Calculated properties

When substitutional Sc on the W site (Sc<sub>W</sub>) in alpha-WP<sub>2</sub> (x_Sc = 25%) is calculated with r2SCAN (remark: doubtful: the average over energy may be far from the value at the Fermi level itself, and can even change the other way), the DOS near E<sub>F</sub> (about ±0.4 eV) is 0.273 states/eV per atom.
When substitutional Sr on the La site (Sr<sub>La</sub>) in LaCo<sub>4</sub>B<sub>4</sub> (space group P4<sub>2</sub>/n) (1 in every 4 substituted) is calculated with r²SCAN+SOC, the DOS near E<sub>F</sub> (about ±0.4 eV) is 0.495 states/eV per atom.
When neutral O at an interstitial site (O<sub>i</sub>) in HfZrTaS<sub>6</sub> (space group P312) (supercell size: 27 atoms) is calculated with PBEsol, the DOS near E<sub>F</sub> (about ±0.4 eV) is 0.303 states/eV per atom.
When Zr<sub>4</sub>Zn<sub>2</sub>In<sub>5</sub> (space group P2/m) is calculated with SOGGA, the DOS near E<sub>F</sub> (about ±0.4 eV) is 0.476 states/eV per atom.
When neutral N at an interstitial site (N<sub>i</sub>) in Ba<sub>3</sub>ScTi<sub>2</sub>O<sub>9</sub> (space group P-3m1) (supercell size: 30 atoms) is calculated with PBEsol, the DOS near E<sub>F</sub> (about ±0.4 eV) is 0.018 states/eV per atom, the total spin moment per cell is 1 μ_B and the maximum local spin moment is 0.334 μ_B.
When In substituting for Ga in B2 CoGa (space group Pm-3m) (1 in 16) is calculated with PBEsol, the DOS near E<sub>F</sub> (about ±0.4 eV) is 0.633 states/eV per atom.
We ran PBEsol on Ag substituting for Cu in Cu2CdGeSe2Te2 (space group Fmm2) (25% Ag) and found that its DOS near E<sub>F</sub> (about ±0.4 eV) is 0.149 states/eV per atom.
When substitutional Pd on the Ag site (Pd<sub>Ag</sub>) in Sc<sub>4</sub>AgCu<sub>2</sub>Ga (space group R-3m) (1 in every 4 substituted) is calculated with r2SCAN, the DOS near E<sub>F</sub> (about ±0.4 eV) is 0.699 states/eV per atom.
When a neutral F interstitial (F<sub>i</sub>) in PdTl<sub>2</sub>F<sub>5</sub> (space group P4/mmm) (supercell size: 32 atoms) is calculated with MS2 (remark: doubtful: the k-mesh, or the interpolation on it, may be too coarse), the DOS near E<sub>F</sub> (about ±0.4 eV) is 0.077 states/eV per atom.
When substitutional S on the Se site (S<sub>Se</sub>) (3-fold site) in Mo<sub>4</sub>GaSe<sub>8</sub> (space group I-4m2) (1 in every 16 substituted) is calculated with r2SCAN (remark: doubtful: the cells may differ in a second way, such as a distortion that only some of them made, so their differences needn't come from the stated change), the DOS near E<sub>F</sub> (about ±0.4 eV) is 0.280 states/eV per atom, the DOS spin polarization near E<sub>F</sub> is -15.93 %, the total spin moment per cell is 2 μ_B and the maximum local spin moment is 0.218 μ_B.
When a neutral Y interstitial (Y<sub>i</sub>) in YScCSe (space group P6<sub>3</sub>mc) (supercell size: 32 atoms) is calculated with r²SCAN+SOC, the DOS near E<sub>F</sub> (about ±0.4 eV) is 0.259 states/eV per atom.
When Y<sub>2</sub>CoIn<sub>8</sub> (space group Cmmm) is calculated with mTASK, the DOS near E<sub>F</sub> (about ±0.4 eV) is 0.358 states/eV per atom.
We ran r2SCAN on a neutral Se interstitial (Se<sub>i</sub>) in Cr<sub>4</sub>GeSe<sub>8</sub> (space group F-43m) (supercell size: 26 atoms) and found that its DOS near E<sub>F</sub> (about ±0.4 eV) is 0.178 states/eV per atom, its DOS spin polarization near E<sub>F</sub> is 39.03 %, its total spin moment per cell is 22.17 μ_B and its maximum local spin moment is 3.002 μ_B.
When a neutral Nb-on-Hf antisite (Nb<sub>Hf</sub>) (site 1 of 2) in Hf<sub>3</sub>Ta<sub>2</sub>NbC<sub>6</sub> (space group P-1) (supercell size: 24 atoms) is calculated with r²SCAN+D3(BJ)-ATM, the DOS near E<sub>F</sub> (about ±0.4 eV) is 0.274 states/eV per atom.
When a neutral La vacancy (V<sub>La</sub>) in La<sub>2</sub>Ni<sub>3</sub>IrSn<sub>4</sub> (space group P-4m2) (supercell size: 30 atoms) is calculated with BEEF-vdW, the DOS near E<sub>F</sub> (about ±0.4 eV) is 0.684 states/eV per atom.
When SrRu<sub>2</sub>GeAs (space group I4mm) is calculated with BLYP, the DOS near E<sub>F</sub> (about ±0.4 eV) is 0.490 states/eV per atom.
When Ag<sub>3</sub>Cu<sub>4</sub> (space group R3) is calculated with LDA+SOC, the DOS near E<sub>F</sub> (about ±0.4 eV) is 0.288 states/eV per atom.
When Heusler HfCo<sub>2</sub>Sn is calculated with r2SCAN, the DOS near E<sub>F</sub> (about ±0.4 eV) is 0.209 states/eV per atom and the maximum local spin moment is 1.212 μ_B.
We ran PBEsol on TaMn<sub>4</sub>Ru (space group F-43m) (remark: doubtful: the average over energy may be far from the value at the Fermi level itself, and can even change the other way) and found that its DOS near E<sub>F</sub> (about ±0.4 eV) is 1.208 states/eV per atom.
We ran PBEsol on Te substituting for Cl in Cs2TaClBr5 (space group I4mm) (1 in 4) and found that its DOS near E<sub>F</sub> (about ±0.4 eV) is 0.668 states/eV per atom.
We ran r2SCAN on substitutional Ag on the Ir site (Ag<sub>Ir</sub>) in tetragonal VIr (1 in every 16 substituted) and found that its DOS near E<sub>F</sub> (about ±0.4 eV) is 0.916 states/eV per atom.
When neutral H at an interstitial site (H<sub>i</sub>) in Ta<sub>4</sub>SiC<sub>2</sub> (space group Cmcm) (supercell size: 42 atoms) is calculated with r²SCAN+SOC, the DOS near E<sub>F</sub> (about ±0.4 eV) is 0.352 states/eV per atom.
We ran PBEsol on substitutional Br on the S site (Br<sub>S</sub>) in UPS (space group P4/nmm) (x_Br = 12.5%) and found that its DOS near E<sub>F</sub> (about ±0.4 eV) is 1.691 states/eV per atom, its DOS spin polarization near E<sub>F</sub> is 62.44 %, its total spin moment per cell is 16.31 μ_B and its maximum local spin moment is 1.801 μ_B.
We ran HSE06 on PtAu<sub>5</sub>Zn<sub>2</sub> (space group Pm) (dopants close together) and found that its DOS near E<sub>F</sub> (about ±0.4 eV) is 0.279 states/eV per atom.